gaseous ReF6⁻, triplet, anion of: rhenium hexafluoride; ωB97X-D3(BJ); charge on the Re atom from Hirshfeld population analysis (HPA): 0.64 e; lowest net atomic charge on F from Hirshfeld population analysis: -0.32 e; maximum Hirshfeld partial charge among the F atoms: -0.25 e; spin population (Hirshfeld) of the rhenium atom: 1.54; minimum F atomic spin population (Hirshfeld): 0.06; maximum Hirshfeld spin population on a single F atom: 0.12
amorphous Si2N2O slab bearing NH2 (1.7 nm⁻²), OH (3.4 nm⁻²) and NH (3.4 nm⁻²), reaction O-H* + Hf(NMe2)4 → O-Hf(NMe2)3* + HNMe2 (with further changes of bonds; Hf(NMe2)4 = tetrakis(dimethylamido)hafnium), lateral cell area 1.18 nm², under 10 Pa of gas; transition-state theory on r²SCAN+rVV10 (remark: this method missed its lab check on sticking probabilities; its edge-sharing tetrahedra may be unusually reactive; one patch of a glass that a learned potential made; other bonds change too; the slab has a lower form; with estimated vibrations); log10 of the backward rate constant (s⁻¹) at 250 °C: 4.8
bare Cu(111), dichlorobis(cyclopentadienyl)hafnium adsorbed on a full inhibitor layer of aniline (bound by aniline → C6H6N* + ½ H2; 5.4 per nm²), 1.48 nm² cell; rev-vdW-DF2//r²SCAN+rVV10 (remark: not checked against measurements); molecular ΔE_ads (negative for binding): -0.42 eV
AlZr [Cmcm], Zr_Al defect; PBEsol + defect scattering theory (remark: not checked against measurements); isotropic average of the dilute-limit defect resistivity per at.%: 40.5 μΩ cm per at.%
CoCp(CO)2 adsorbed on Ge(100)-(2×1), with one H on each dimer atom, coverage 0.78 × 10¹⁴ cm⁻², molecular state; ωB97M-V//r²SCAN+rVV10 (remark: not checked against measurements); adsorption energy E_ads (negative = exothermic): -0.52 eV
amorphous InGaZnO4 with 6.9 OH per nm², etch step *Ga + *OH + HF(g) + H2O(g) → *Ga-F + H2O(g) + H2O(g) (HF turning OH into H2O, with H2O as the proton's relay, with its F going to Ga), 1.16 nm² cell; ωB97M-V//r²SCAN+rVV10 (remark: not checked against measurements; one patch of a glass that a learned potential made; the surface is metastable, as it has a lower form); coadsorption energy of the two molecules before reaction (negative = bound): -1.55 eV; reaction energy ΔE = E(separated products) − E(separated reactants): -0.34 eV; overall reaction energy at the most favorable site found, separated reactants to separated products: -0.38 eV; reaction energy before product desorption, relative to the separated reactants: -1.68 eV; ΔE_des for both gaseous products: 1.34 eV
interstitial metal impurity, Au, in hydrogenated amorphous Si with 10 at.% H, charge state +1, E_F at midgap, averaged over the lowest-energy site of each cell; HSE06 on r²SCAN geometries (remark: not checked against measurements; a learned potential made the glass; the glass settled further in some cells); solution energy referenced to the isolated Au atom: -3.01 eV
gas-phase addition pathway from MoO2Br2 + CH4 to Mo(CH3O)(OH)Br2; transition-state theory with Eckart tunneling on ωB97M-V//ωB97X-D3(BJ) (remark: not checked against measurements; needs a change of spin, so may be far slower; may be far slower at low pressure; a path in another spin may be far faster); log10 of the fraction of collisions leading to reaction at 100 °C (singlet path, high-pressure limit): -51.8; log10 of the fraction of collisions leading to reaction at 200 °C (singlet path, high-pressure limit): -41.8; log10 of the fraction of collisions leading to reaction at 300 °C (singlet path, high-pressure limit): -35.2; log10 of the fraction of collisions leading to reaction at 400 °C (singlet path, high-pressure limit): -30.5
NF3 adsorbed on the α-quartz SiO2 (0001) surface (9.7 geminal silanols nm⁻²), coverage 0.70 × 10¹⁴ cm⁻², molecular state; rev-vdW-DF2//r²SCAN+rVV10 (remark: the same calculation in r2SCAN+rVV10 missed its lab check); adsorption energy E_ads (negative = exothermic): -0.14 eV
intermediate 1 in the scission of the Si-Ge bond of SiGe (cluster model Si(GeH3)F2-GeH3) by the HF2⁻ anion in an aqueous medium, 3 further explicit waters, etchant at 1 mol/L, associative path; at this point: adduct; B3LYP-D4/C-PCM; Si(central)–Ge(leaving) bond length: 2.400 Å
wurtzite aluminum nitride [P63mc], C_N defect, net magnetization 0 μB (q = +5), 1 μB (q = +4), metastable geometry for q = +4; HISS (remark: it has rearranged away from the named sites; an unsure charge correction; the carrier changes its orbital on the way; such barriers missed their lab check, and real ones can be far lower); E_b,p (classical, CC diagram, q = +4 before capture): 0.02 eV; Marcus barrier for hole capture in charge state +4: 0.02 eV
amorphous In-Ga-Zn oxide (In:Ga:Zn = 3:1:2), O atom (bonded to 3 In and 1 Zn; to 2 In and 1 Zn without the defect; 2.89 Å from the defect) at an O vacancy (charge +2; the missing O was bonded to 1 In and 3 Zn; nearest metals Zn at 2.2 Å, In at 2.3 Å, Zn at 2.5 Å, Zn at 2.5 Å and Zn at 3.4 Å); HSE06 on r²SCAN geometries (remark: such values missed their lab check; a learned potential made the glass); ¹⁷O C_Q: 3.88 MHz
vapor-phase ligand metathesis of Ga(CH3)3 with Si2H6 giving GaH(CH3)2 and CH3SiH2SiH3; r²SCAN-D4//ωB97X-D3(BJ) (remark: not checked against measurements); Δ_rH(298 K): -7.4 kJ mol⁻¹
pair of neutral Ga and Ir atoms in vacuum, most stable electronic state found, E = 0 for the dissociated atoms; scalar-relativistic Hartree-Fock (remark: not checked against measurements); E_int at R = 0.8 Å: 475.3 eV; E_int at R = 0.9 Å: 289.6 eV
reaction AlCpI2* → AlCpI* + I* on Al/Co-terminated CoAl(110); rev-vdW-DF2 (remark: this method missed its lab check; close to its periodic image, so may depend on the cell's size; the barrier may be far too high, as the path may not begin at the reactant's lowest pose; no saddle was found on the path); top of the proposed energy profile, with the gas-phase reactant as the zero of energy: -3.73 eV
one He atom on free-standing graphene with a ten-atom hole (two fused rings) whose 8 rim atoms each carry one H; r²SCAN+rVV10; ΔE_ZPE from the free gas to the transition state for permeation: 0.023 eV
gaseous SiCl2(OMe2), name: dichloro(dimethyl ether)silicon; binary-encounter-Bethe (BEB) theory on Hartree-Fock orbitals with an ωB97M-V threshold (remark: not checked against measurements); total electron-impact ionization cross section at 10 eV: 0.361 Å²; total electron-impact ionization cross section at 12 eV: 0.917 Å²; total electron-impact ionization cross section at 15 eV: 2.67 Å²; total electron-impact ionization cross section at 20 eV: 6.20 Å²; total electron-impact ionization cross section at 30 eV: 11.4 Å²; total electron-impact ionization cross section at 50 eV: 15.6 Å²
ZrSiO4 (zirconium orthosilicate) [I41/amd], V_O defect, charge +2, atom: Si with 4 O at 1.60 to 1.75 Å, 2.5 Å from the defect; r2SCAN; QTAIM atomic charge of Si in the ground state: 3.16 e; shift in the QTAIM atomic charge of Si from its value in the defect-free crystal: -0.03 e
CH3N(C)CH2CNC* on Ni(111); RPBE//rev-vdW-DF2 (remark: the same calculation in rev-vdW-DF2 missed its lab check); formation energy relative to CH4(g), NH3(g) and H2(g): 9.21 eV
c-indium(III) oxide, (Mg_In–V_O) defect complex, charge +1, on the In site with 6 O at 2.13 to 2.23 Å, atom: In with 5 O at 2.09 to 2.15 Å, 2.4 Å from the defect; HSE06 ΔSCF on r²SCAN geometries (remark: such values missed their lab check, which had only other elements); In 3d XPS chemical shift vs. the equivalent site in the defect-free crystal: 0.88 eV; In 3d XPS chemical shift vs. the mean of all indium sites in the defect-free crystal: 0.83 eV
the reaction Al(C2H5)3F* → Al(C2H5)2F* + C2H5* on Al-terminated Al3Ti(110); harmonic transition-state theory on optB88-vdW//rev-vdW-DF2 (remark: the same calculation in rev-vdW-DF2 missed its lab check on barriers); log10 of the forward rate constant in s⁻¹ at 200 °C: 7.3; log10 of the forward rate constant in s⁻¹ at 300 °C: 8.1; log10 of the forward rate constant in s⁻¹ at 400 °C: 8.6; log₁₀(k_−1/s⁻¹), reverse step, per site with θ = 1 for each reacting adsorbate, T = 300 °C: 7.0
amorphous 3:2:1 indium-gallium-zinc oxide, O atom (bonded to 3 In at 2.09 to 2.17 Å), defect-free, melt-quenched sample 1; LAK on r²SCAN geometries (remark: such values missed their lab check; a learned potential made the glass); ¹⁷O C_Q: 3.20 MHz
SrTiO3 perovskite, (110) film clamped to the lattice of SrVO3, space group Imm2, pseudocubic axes a ≤ b; PBEsol on r²SCAN+rVV10 geometries (remark: not checked against measurements); average BEC of O along a: -3.25 e; average Born dynamical charge of O along b: -3.25 e; mean Z*_cc(O): -3.30 e
gas-phase silylation TiCpCl3 + Si2H6 → Ti(SiH3)CpCl2 + SiH3Cl; CCSD(T)//ωB97X-D3(BJ) (remark: not checked against measurements); Δ_rH(298 K): 47.2 kJ mol⁻¹